DFT results

Compound & Space group & Case & Method & Result \\
\hline
rhombohedral RhAl & R$\bar{3}$m, No. 166 & - & PET-OMAD-S (machine-learned potential) & volume per atom 13.1 A^3/atom \\
HfNbGe2 & P4/mmm & - & PET-MAD-S 1.6 (machine-learned potential) & shear modulus (VRH average) 54.29 GPa; Hill Young's modulus E$_H$ 144.4 GPa; elastic stiffness c11 218.7 GPa; elastic stiffness c12 172.5 GPa; elastic stiffness c13 34.59 GPa; elastic stiffness c33 351.3 GPa \\
cubic ordered K$_{1.75}$Na$_{0.25}$O & P$\bar{4}$3m, No. 215 & - & GGA-PBEsol & harmonic mean of the directional hole effective masses 3.986 m0; largest normal-mode wavenumber at the simulation cell's Brillouin-zone center 317.4 cm⁻¹ \\
antifluorite Na$_2$S & Fm$\bar{3}$m, No. 225 & -2% equibiaxial strain in (001) & GGA-PBEsol & shear modulus (VRH average) 18.92 GPa; Hill Young's modulus E$_H$ 47.76 GPa; energy difference ΔE with respect to the unstrained lattice 4.033 meV atom⁻¹; direction-averaged in-plane stress σ$_{ip}$ (positive for tension) -1.308 GPa; ν (Hill average) 0.262 \\